Compound  Symmetry  Method  Result
CsAsTe<sub>2</sub>  No. 14  r2SCAN+rVV10  number of electrons in occupied 5p states per Cs atom 6.0; occupied Cs 5p band center relative to the valence band maximum -8.53 eV; number of electrons in occupied 4s states per As atom 1.9; occupied As 4s band center relative to the valence band maximum -10.66 eV; number of electrons in occupied 4p states per As atom 3.1; occupied As 4p band center relative to the valence band maximum -3.62 eV
Fe(SO<sub>4</sub>)<sub>2</sub>  No. 1  r2SCAN+U  effective mass of holes in a direction inclined at 19° to [111] 8.0 m₀; valence-band hole effective mass at an angle of 19° to a 12 m₀; effective mass of holes in a direction inclined at 15° to [01−1] 17 m₀
YbAlO<sub>3</sub>  No. 62  r2SCAN  stiffness matrix element C<sub>44</sub> 148 GPa; stiffness matrix element C<sub>55</sub> 107 GPa; stiffness matrix element C<sub>66</sub> 170 GPa
Nb7W  I4/mmm  r2SCAN  ΔE<sub>f</sub> -0.01 eV per atom
Ag<sub>2</sub>MgGeS<sub>4</sub>  No. 82  r2SCAN  number of electrons in occupied 4d states per Ag atom 9.8; occupied Ag 4d band center relative to the valence band maximum -2.77 eV; number of electrons in occupied 4s states per Ge atom 1.2; occupied Ge 4s band center relative to the valence band maximum -10.36 eV; number of electrons in occupied 4p states per Ge atom 2.2; number of electrons in occupied 3p states per S atom 4.9
Ta<sub>2</sub>Rh<sub>2</sub>InSb  No. 122  r2SCAN+SOC  SOC-induced valence-band spin splitting 0.00 meV; linear-in-k valence-band spin-splitting parameter 0.07 eV Å; conduction-band spin splitting 0.00 meV; linear spin-splitting coefficient of the conduction band 0.10 eV Å
SrZnVF<sub>6</sub>  No. 149  r2SCAN+U  ab-plane effective electron mass 0.56 m₀; electron effective mass along c 0.58 m₀
Cd<sub>2</sub>OS  No. 36  r2SCAN  r2SCAN gap without SOC 0.48 eV
KNa2UF6  #146  r2SCAN+U  U local moment 2.46 μB
HgCrO<sub>4</sub>  No. 63  r2SCAN  c-axis hole mass m<sub>h</sub>,c 1.4 m₀; hole effective mass along b 1.8 m₀; hole mass along the a-axis 2.4 m₀
Y<sub>2</sub>RuPt  No. 123  r2SCAN  average Y Bader charge 1.64 e; average Ru Bader charge -1.45 e; average Pt Bader charge -1.82 e
C7H10ClN  Pca21  r2SCAN+SOC  SOC-induced valence-band spin splitting 1 meV; conduction-band spin splitting 0.00 meV
CaAu<sub>11</sub>In  No. 12  r2SCAN  zz component of the Ca electric-field-gradient tensor in its principal axis system 0.32 ×10²¹ V/m²; asymmetry parameter of the electric field gradient at Ca 0.43; Ca NQCC (absolute value) 0.311 MHz; Ca NQR frequency ν<sub>NQR</sub> (highest line) 0.065 MHz; zz component of the In electric-field-gradient tensor in its principal axis system -9.55 ×10²¹ V/m²; asymmetry parameter of the electric field gradient at In 0.05
NaSrAlH<sub>6</sub>  No. 216  r2SCAN  distance between the nearest aluminum and hydrogen atoms 1.73 Å; distance between the nearest sodium and hydrogen atoms 2.62 Å; distance between the nearest strontium and hydrogen atoms 2.62 Å
BaSrBiSbO<sub>6</sub>  No. 2  r2SCAN  ΔE<sub>f</sub> -2.22 eV per atom
CaAu10In  Pmmm  r2SCAN  imaginary dielectric function ε<sub>2</sub> (interband only) at 0.5 eV 117; imaginary dielectric function ε<sub>2</sub> (interband only) at 0.75 eV 62; imaginary dielectric function ε<sub>2</sub> (interband only) at 1 eV 35; imaginary dielectric function ε<sub>2</sub> (interband only) at 1.25 eV 21; imaginary dielectric function ε<sub>2</sub> (interband only) at 1.5 eV 15; imaginary dielectric function ε<sub>2</sub> (interband only) at 2 eV 12